Relaxed structures from a DFT study of Nb at the coincidence interface of Cu(111) with Ta-terminated WC-type TaN(0001)

They can include metastable forms and reference structures, such as a clean host or a free molecule. Learned potentials proposed many of the starting structures, and made any amorphous part.

A slab (Cu84N27NbTa36, net moment 1.4 μB), relaxed in r2SCAN with the first 30 atoms held:
148
Lattice="7.5849 4.3791 0 -7.5849 4.3791 0 0 0 36.35" pbc="T T F"
N 2.486 1.462 13.709
N -0.051 2.927 13.709
N 5.006 2.927 13.709
N -2.579 4.377 13.709
N 2.478 4.377 13.709
N 7.534 4.377 13.709
N -0.042 5.842 13.709
N 5.014 5.842 13.709
N 2.478 7.306 13.709
Ta -0.865 1.463 15.178
Ta -3.431 2.9 15.178
Ta 1.625 2.899 15.178
Ta -5.961 4.404 15.178
Ta -0.904 4.404 15.178
Ta 4.153 4.404 15.178
Ta -3.393 5.842 15.178
Ta 1.663 5.842 15.178
Ta -0.903 7.279 15.178
Cu -1.906 1.466 17.493
Cu 0.795 1.462 17.453
Cu -5.442 3.501 17.493
Cu -0.385 3.501 17.493
Cu 4.671 3.501 17.493
Cu -2.908 3.8 17.493
Cu 2.148 3.8 17.493
Cu -4.435 5.845 17.493
Cu -1.733 5.841 17.453
Cu 0.622 5.845 17.493
Cu 3.323 5.841 17.453
Cu -0.38 8.179 17.493
Nb 0.799 1.463 4.431
Ta -0.92 1.462 6.518
Ta -3.418 2.923 6.494
Ta 1.653 2.948 6.519
Ta -5.932 4.356 6.518
Ta -0.897 4.393 6.474
Ta 4.166 4.381 6.494
Ta -3.406 5.842 6.474
Ta 1.637 5.842 6.495
Ta -0.897 7.29 6.474
N 2.489 1.462 7.965
N -0.052 2.929 7.965
N 5.01 2.92 7.957
N -2.575 4.384 7.957
N 2.491 4.4 7.975
N 7.533 4.375 7.965
N -0.05 5.842 7.957
N 4.988 5.842 7.974
N 2.491 7.283 7.975
Ta -0.891 1.462 9.391
Ta -3.418 2.923 9.388
Ta 1.638 2.922 9.391
Ta -5.947 4.381 9.391
Ta -0.89 4.382 9.382
Ta 4.167 4.38 9.388
Ta -3.419 5.841 9.382
Ta 1.636 5.841 9.389
Ta -0.89 7.301 9.382
N 2.482 1.462 10.836
N -0.048 2.923 10.836
N 5.01 2.921 10.835
N -2.575 4.383 10.835
N 2.481 4.382 10.836
N 7.537 4.381 10.836
N -0.049 5.841 10.835
N 5.008 5.841 10.836
N 2.481 7.301 10.836
Ta -0.891 1.462 12.284
Ta -3.418 2.922 12.284
Ta 1.638 2.922 12.284
Ta -5.947 4.381 12.284
Ta -0.89 4.382 12.283
Ta 4.167 4.381 12.284
Ta -3.419 5.841 12.283
Ta 1.637 5.841 12.284
Ta -0.89 7.301 12.283
Cu -0.482 0.771 19.571
Cu -4.22 2.917 19.571
Cu -1.731 2.923 19.564
Cu 0.837 2.917 19.571
Cu 3.325 2.923 19.564
Cu -5.549 5.081 19.572
Cu -3.01 5.15 19.571
Cu -0.492 5.081 19.572
Cu 2.046 5.15 19.571
Cu 4.565 5.081 19.571
Cu -1.692 7.296 19.571
Cu 0.797 7.302 19.564
Cu -2.991 2.187 21.637
Cu -0.464 2.2 21.637
Cu 2.066 2.187 21.637
Cu -6.796 4.381 21.638
Cu -4.26 4.384 21.633
Cu -1.74 4.381 21.638
Cu 0.797 4.383 21.633
Cu 3.317 4.381 21.638
Cu 5.853 4.383 21.633
Cu -2.992 6.579 21.637
Cu -0.462 6.566 21.637
Cu 2.065 6.579 21.637
Cu -1.729 1.463 23.701
Cu 0.797 1.463 23.7
Cu -5.523 3.655 23.702
Cu -2.996 3.652 23.702
Cu -0.467 3.655 23.702
Cu 2.06 3.652 23.702
Cu 4.59 3.655 23.702
Cu -4.258 5.842 23.701
Cu -1.731 5.843 23.7
Cu 0.799 5.842 23.701
Cu 3.326 5.843 23.7
Cu -0.468 8.031 23.702
Cu -0.465 0.735 25.767
Cu -4.258 2.924 25.767
Cu -1.729 2.924 25.766
Cu 0.799 2.924 25.767
Cu 3.328 2.924 25.766
Cu -5.522 5.114 25.767
Cu -2.993 5.114 25.767
Cu -0.465 5.114 25.767
Cu 2.063 5.114 25.767
Cu 4.591 5.114 25.767
Cu -1.729 7.304 25.767
Cu 0.799 7.303 25.766
Cu -2.99 2.197 27.826
Cu -0.461 2.196 27.826
Cu 2.067 2.197 27.826
Cu -6.782 4.386 27.826
Cu -4.254 4.386 27.825
Cu -1.726 4.386 27.826
Cu 0.802 4.386 27.826
Cu 3.331 4.386 27.826
Cu 5.859 4.386 27.826
Cu -2.99 6.575 27.826
Cu -0.462 6.576 27.826
Cu 2.067 6.575 27.826
Cu -1.726 1.466 29.867
Cu 0.802 1.466 29.868
Cu -5.519 3.656 29.867
Cu -2.991 3.656 29.867
Cu -0.462 3.656 29.867
Cu 2.066 3.656 29.867
Cu 4.595 3.656 29.867
Cu -4.255 5.845 29.867
Cu -1.726 5.845 29.868
Cu 0.802 5.845 29.867
Cu 3.33 5.845 29.868
Cu -0.463 8.035 29.867

A slab (Cu83N27NbTa36), relaxed in r2SCAN with the first 30 atoms held:
147
Lattice="7.5849 4.3791 0 -7.5849 4.3791 0 0 0 36.35" pbc="T T F"
N 2.486 1.462 13.709
N -0.051 2.927 13.709
N 5.006 2.927 13.709
N -2.579 4.377 13.709
N 2.478 4.377 13.709
N 7.534 4.377 13.709
N -0.042 5.842 13.709
N 5.014 5.842 13.709
N 2.478 7.306 13.709
Ta -0.865 1.463 15.178
Ta -3.431 2.9 15.178
Ta 1.625 2.899 15.178
Ta -5.961 4.404 15.178
Ta -0.904 4.404 15.178
Ta 4.153 4.404 15.178
Ta -3.393 5.842 15.178
Ta 1.663 5.842 15.178
Ta -0.903 7.279 15.178
Cu -1.906 1.466 17.493
Cu 0.795 1.462 17.453
Cu -5.442 3.501 17.493
Cu -0.385 3.501 17.493
Cu 4.671 3.501 17.493
Cu -2.908 3.8 17.493
Cu 2.148 3.8 17.493
Cu -4.435 5.845 17.493
Cu -1.733 5.841 17.453
Cu 0.622 5.845 17.493
Cu 3.323 5.841 17.453
Cu -0.38 8.179 17.493
Ta -0.891 1.462 6.5
Ta -3.419 2.922 6.5
Ta 1.638 2.922 6.5
Ta -5.947 4.382 6.5
Ta -0.89 4.382 6.5
Ta 4.166 4.382 6.5
Ta -3.419 5.841 6.5
Ta 1.638 5.841 6.5
Ta -0.89 7.301 6.5
N 2.481 1.462 7.971
N -0.048 2.922 7.971
N 5.009 2.922 7.971
N -2.576 4.382 7.971
N 2.481 4.382 7.971
N 7.537 4.382 7.971
N -0.048 5.841 7.971
N 5.009 5.842 7.971
N 2.48 7.301 7.971
Ta -0.891 1.462 9.386
Ta -3.419 2.922 9.386
Ta 1.638 2.922 9.386
Ta -5.947 4.382 9.386
Ta -0.89 4.382 9.386
Ta 4.166 4.382 9.386
Ta -3.419 5.841 9.386
Ta 1.638 5.841 9.386
Ta -0.89 7.301 9.386
N 2.481 1.462 10.837
N -0.048 2.922 10.837
N 5.009 2.922 10.837
N -2.576 4.382 10.837
N 2.48 4.381 10.837
N 7.537 4.381 10.837
N -0.047 5.841 10.837
N 5.009 5.841 10.837
N 2.48 7.301 10.837
Ta -0.891 1.462 12.284
Ta -3.418 2.922 12.284
Ta 1.638 2.922 12.284
Ta -5.947 4.381 12.284
Ta -0.89 4.381 12.284
Ta 4.167 4.381 12.284
Ta -3.419 5.841 12.284
Ta 1.638 5.841 12.284
Ta -0.89 7.302 12.284
Cu -0.48 0.771 19.571
Cu -4.22 2.916 19.572
Cu -1.733 2.924 19.562
Cu 0.838 2.917 19.57
Cu 3.326 2.921 19.562
Cu -5.549 5.083 19.573
Cu -0.493 5.081 19.572
Cu 4.565 5.083 19.572
Cu -3.009 5.15 19.571
Cu 2.047 5.152 19.571
Cu -1.693 7.296 19.571
Cu 0.799 7.304 19.562
Cu -2.991 2.187 21.638
Cu -0.468 2.204 21.631
Cu 2.066 2.188 21.637
Cu -6.796 4.382 21.64
Cu -4.26 4.385 21.628
Cu -1.739 4.382 21.639
Cu 0.797 4.384 21.633
Cu 3.317 4.376 21.631
Cu 5.853 4.385 21.633
Cu -2.992 6.58 21.638
Cu -0.457 6.57 21.632
Cu 2.065 6.58 21.639
Cu -1.73 1.469 23.705
Cu 0.792 1.473 23.69
Cu -5.519 3.658 23.702
Cu -2.995 3.656 23.7
Cu -0.468 3.661 23.705
Cu 2.063 3.652 23.705
Cu 4.594 3.652 23.705
Cu -4.255 5.844 23.699
Cu 0.807 5.848 23.704
Cu 3.33 5.835 23.69
Cu -1.718 5.851 23.688
Cu -0.461 8.038 23.705
Cu -0.47 0.745 25.765
Cu -4.255 2.911 25.758
Cu -1.735 2.931 25.777
Cu 0.791 2.931 25.764
Cu 3.33 2.918 25.776
Cu -5.533 5.126 25.758
Cu -2.977 5.125 25.756
Cu -0.455 5.124 25.765
Cu 2.068 5.107 25.765
Cu 4.591 5.106 25.764
Cu -1.717 7.31 25.765
Cu 0.809 7.31 25.779
Cu -2.955 2.155 27.845
Cu -0.457 2.196 27.834
Cu 2.046 2.251 27.844
Cu -6.837 4.381 27.847
Cu -1.672 4.381 27.846
Cu 0.802 4.39 27.822
Cu 3.331 4.393 27.834
Cu 5.86 4.388 27.823
Cu 2.034 6.534 27.847
Cu -2.968 6.628 27.846
Cu -0.466 6.575 27.837
Nb -4.255 4.388 27.988
Cu -1.695 1.456 29.89
Cu 0.819 1.461 29.881
Cu -0.434 3.64 29.891
Cu 2.071 3.691 29.89
Cu 4.592 3.691 29.891
Cu -1.739 5.84 29.883
Cu 0.773 5.835 29.893
Cu 3.333 5.866 29.881
Cu -0.488 8.018 29.893
Cu -5.558 3.635 30.056
Cu -2.95 3.635 30.054
Cu -4.254 5.895 30.054

A slab (Cu83N27NbTa36, net moment 1.4 μB), relaxed in r2SCAN with the first 30 atoms held:
147
Lattice="7.5849 4.3791 0 -7.5849 4.3791 0 0 0 36.35" pbc="T T F"
N 2.486 1.462 13.709
N -0.051 2.927 13.709
N 5.006 2.927 13.709
N -2.579 4.377 13.709
N 2.478 4.377 13.709
N 7.534 4.377 13.709
N -0.042 5.842 13.709
N 5.014 5.842 13.709
N 2.478 7.306 13.709
Ta -0.865 1.463 15.178
Ta -3.431 2.9 15.178
Ta 1.625 2.899 15.178
Ta -5.961 4.404 15.178
Ta -0.904 4.404 15.178
Ta 4.153 4.404 15.178
Ta -3.393 5.842 15.178
Ta 1.663 5.842 15.178
Ta -0.903 7.279 15.178
Cu -1.906 1.466 17.493
Cu 0.795 1.462 17.453
Cu -5.442 3.501 17.493
Cu -0.385 3.501 17.493
Cu 4.671 3.501 17.493
Cu -2.908 3.8 17.493
Cu 2.148 3.8 17.493
Cu -4.435 5.845 17.493
Cu -1.733 5.841 17.453
Cu 0.622 5.845 17.493
Cu 3.323 5.841 17.453
Cu -0.38 8.179 17.493
Nb 3.321 2.925 4.431
Ta -0.89 1.462 6.495
Ta -3.42 2.922 6.494
Ta 1.607 2.922 6.519
Ta -5.954 4.371 6.474
Ta -0.89 4.383 6.494
Ta 4.181 4.408 6.519
Ta -3.404 5.816 6.518
Ta 1.631 5.853 6.474
Ta -0.877 7.301 6.474
N -2.566 1.481 7.975
N 2.476 1.456 7.965
N -0.069 2.922 7.975
N 5.017 2.922 7.965
N -2.566 4.364 7.974
N 2.476 4.389 7.965
N 7.538 4.38 7.957
N -0.046 5.844 7.957
N 2.478 7.302 7.957
Ta -0.89 1.461 9.389
Ta -3.421 2.922 9.388
Ta 1.637 2.922 9.391
Ta -5.947 4.382 9.382
Ta -0.89 4.383 9.388
Ta 4.167 4.382 9.391
Ta -3.418 5.841 9.391
Ta 1.638 5.841 9.382
Ta -0.891 7.301 9.382
N 2.48 1.461 10.836
N -0.049 2.922 10.836
N 5.01 2.922 10.836
N -2.576 4.381 10.836
N 2.48 4.382 10.836
N 7.538 4.38 10.835
N -0.047 5.843 10.835
N 5.01 5.842 10.836
N 2.479 7.301 10.835
Ta -0.891 1.462 12.284
Ta -3.419 2.922 12.284
Ta 1.638 2.922 12.284
Ta -5.947 4.381 12.283
Ta -0.89 4.381 12.284
Ta 4.166 4.381 12.284
Ta -3.419 5.841 12.284
Ta 1.637 5.842 12.283
Ta -0.89 7.301 12.283
Cu -0.483 0.77 19.57
Cu -4.221 2.917 19.57
Cu -1.733 2.923 19.563
Cu 0.836 2.916 19.572
Cu 3.324 2.923 19.564
Cu -5.549 5.081 19.572
Cu -3.01 5.15 19.57
Cu -0.492 5.081 19.572
Cu 2.045 5.15 19.572
Cu 4.563 5.081 19.573
Cu -1.693 7.295 19.57
Cu 0.796 7.303 19.563
Cu -2.993 2.187 21.636
Cu -0.465 2.2 21.637
Cu 2.065 2.187 21.64
Cu -6.798 4.382 21.637
Cu -4.26 4.385 21.633
Cu -1.74 4.38 21.637
Cu 0.796 4.383 21.635
Cu 3.315 4.38 21.64
Cu 5.852 4.382 21.632
Cu -2.992 6.579 21.637
Cu -0.462 6.565 21.637
Cu 2.064 6.58 21.637
Cu -1.734 1.461 23.698
Cu 0.795 1.465 23.702
Cu -5.524 3.658 23.699
Cu -2.997 3.651 23.7
Cu -0.467 3.653 23.704
Cu 2.059 3.652 23.71
Cu 4.587 3.653 23.704
Cu -4.258 5.844 23.704
Cu -1.729 5.841 23.696
Cu 0.8 5.842 23.703
Cu 3.323 5.842 23.702
Cu -0.469 8.032 23.7
Cu -0.469 0.736 25.762
Cu -4.261 2.928 25.762
Cu -1.73 2.92 25.762
Cu 0.801 2.926 25.777
Cu 3.325 2.926 25.776
Cu -5.522 5.123 25.766
Cu -2.99 5.116 25.762
Cu -0.458 5.11 25.766
Cu 2.063 5.112 25.777
Cu 4.585 5.111 25.767
Cu -1.728 7.3 25.762
Cu 0.802 7.306 25.762
Cu -2.993 2.193 27.813
Cu -0.455 2.2 27.823
Cu -6.782 4.387 27.812
Cu -4.259 4.388 27.812
Cu -1.725 4.386 27.812
Cu 5.854 4.387 27.812
Cu -3 6.579 27.823
Cu -0.464 6.572 27.812
Cu 2.065 6.565 27.823
Cu 2.065 2.219 27.862
Cu 0.821 4.374 27.862
Cu 3.309 4.373 27.861
Cu 0.786 1.445 29.834
Cu -0.49 3.654 29.833
Cu 4.616 3.653 29.833
Cu -4.244 5.825 29.835
Cu 0.788 5.867 29.834
Cu 3.338 5.866 29.834
Cu -1.732 1.464 29.861
Cu -5.521 3.658 29.861
Cu -2.994 3.655 29.867
Cu -1.726 5.843 29.862
Cu -0.465 8.034 29.867

A slab (Cu83N27NbTa36, net moment 0.4 μB), relaxed in r2SCAN with the first 30 atoms held:
147
Lattice="7.5849 4.3791 0 -7.5849 4.3791 0 0 0 36.35" pbc="T T F"
N 2.486 1.462 13.709
N -0.051 2.927 13.709
N 5.006 2.927 13.709
N -2.579 4.377 13.709
N 2.478 4.377 13.709
N 7.534 4.377 13.709
N -0.042 5.842 13.709
N 5.014 5.842 13.709
N 2.478 7.306 13.709
Ta -0.865 1.463 15.178
Ta -3.431 2.9 15.178
Ta 1.625 2.899 15.178
Ta -5.961 4.404 15.178
Ta -0.904 4.404 15.178
Ta 4.153 4.404 15.178
Ta -3.393 5.842 15.178
Ta 1.663 5.842 15.178
Ta -0.903 7.279 15.178
Cu -1.906 1.466 17.493
Cu 0.795 1.462 17.453
Cu -5.442 3.501 17.493
Cu -0.385 3.501 17.493
Cu 4.671 3.501 17.493
Cu -2.908 3.8 17.493
Cu 2.148 3.8 17.493
Cu -4.435 5.845 17.493
Cu -1.733 5.841 17.453
Cu 0.622 5.845 17.493
Cu 3.323 5.841 17.453
Cu -0.38 8.179 17.493
Ta -0.89 1.462 6.5
Ta -3.419 2.922 6.5
Ta 1.638 2.922 6.5
Ta -5.947 4.381 6.5
Ta -0.89 4.381 6.5
Ta 4.166 4.382 6.5
Ta -3.419 5.841 6.5
Ta 1.638 5.841 6.5
Ta -0.89 7.301 6.5
N 2.481 1.462 7.971
N -0.048 2.922 7.971
N 5.009 2.922 7.971
N -2.576 4.382 7.971
N 2.481 4.382 7.971
N 7.537 4.382 7.971
N -0.048 5.841 7.971
N 5.009 5.842 7.971
N 2.48 7.301 7.971
Ta -0.89 1.462 9.386
Ta -3.419 2.922 9.386
Ta 1.638 2.922 9.386
Ta -5.947 4.382 9.386
Ta -0.89 4.381 9.386
Ta 4.166 4.381 9.386
Ta -3.419 5.841 9.386
Ta 1.638 5.841 9.386
Ta -0.89 7.301 9.386
N 2.481 1.462 10.837
N -0.048 2.922 10.837
N 5.009 2.922 10.837
N -2.576 4.381 10.837
N 2.48 4.381 10.837
N 7.537 4.381 10.837
N -0.047 5.841 10.837
N 5.009 5.841 10.837
N 2.481 7.301 10.837
Ta -0.891 1.462 12.284
Ta -3.418 2.922 12.284
Ta 1.638 2.922 12.284
Ta -5.947 4.381 12.284
Ta -0.89 4.381 12.284
Ta 4.166 4.381 12.284
Ta -3.419 5.841 12.284
Ta 1.638 5.841 12.284
Ta -0.89 7.301 12.284
Cu -0.484 0.77 19.571
Cu -4.221 2.918 19.572
Cu -1.733 2.921 19.565
Cu 0.836 2.917 19.57
Cu 3.323 2.923 19.562
Cu -5.549 5.083 19.571
Cu -0.492 5.081 19.571
Cu 2.046 5.149 19.569
Cu 4.563 5.08 19.57
Cu -3.009 5.15 19.572
Cu -1.692 7.294 19.572
Cu 0.798 7.304 19.565
Cu -2.991 2.186 21.637
Cu -0.461 2.202 21.637
Cu 2.067 2.189 21.638
Cu -6.795 4.384 21.638
Cu -4.26 4.386 21.632
Cu -1.737 4.38 21.638
Cu 0.799 4.383 21.634
Cu 3.317 4.381 21.638
Cu 5.852 4.384 21.633
Cu -2.993 6.582 21.636
Cu -0.46 6.566 21.637
Cu 2.066 6.577 21.636
Cu -1.722 1.467 23.697
Cu 0.803 1.464 23.702
Cu -5.52 3.652 23.697
Cu -2.994 3.654 23.7
Cu -0.463 3.658 23.704
Cu 2.063 3.654 23.703
Cu 4.592 3.657 23.704
Cu -4.256 5.843 23.702
Cu -1.732 5.847 23.695
Cu 0.801 5.843 23.702
Cu 3.33 5.843 23.702
Cu -0.465 8.033 23.7
Cu -0.457 0.739 25.767
Cu -4.253 2.92 25.768
Cu -1.721 2.928 25.767
Cu 0.802 2.926 25.763
Cu 3.332 2.925 25.763
Cu -5.518 5.109 25.767
Cu -2.993 5.118 25.768
Cu -0.468 5.12 25.766
Cu 2.067 5.117 25.764
Cu 4.601 5.12 25.765
Cu -1.731 7.309 25.768
Cu 0.803 7.301 25.768
Cu -2.974 2.202 27.828
Cu -0.45 2.202 27.834
Cu 2.068 2.196 27.831
Cu -6.777 4.372 27.828
Cu -4.255 4.373 27.826
Cu -1.735 4.396 27.828
Cu 0.803 4.388 27.83
Cu 3.334 4.388 27.831
Cu 5.872 4.397 27.827
Cu -2.998 6.581 27.833
Cu -0.473 6.58 27.827
Cu 2.069 6.565 27.834
Cu 0.777 1.419 29.898
Cu -1.722 1.467 29.9
Cu -5.516 3.655 29.897
Cu -2.988 3.655 29.889
Cu -0.514 3.657 29.896
Cu 4.652 3.656 29.894
Cu -4.225 5.797 29.894
Cu -1.725 5.846 29.898
Cu 0.776 5.893 29.894
Cu 3.36 5.893 29.897
Cu -0.46 8.036 29.889
Nb 2.068 3.655 30.033
